Calculated properties

RPBE//rev-vdW-DF2 run on atomic iodine adsorbed on nickel (111) (remark: the same calculation in rev-vdW-DF2 missed its lab check) finished: energy of adsorption (negative = exothermic) = -2.49 eV, energy of formation from HI(g) and H2(g) = -1.46 eV
rev-vdW-DF2 run on H2 adsorbed on the (010) surface of ScSi with mixed Sc/Si termination (lattice parameters c < a < b) (remark: this method missed its lab check) finished: energy of adsorption (negative = exothermic) = -0.22 eV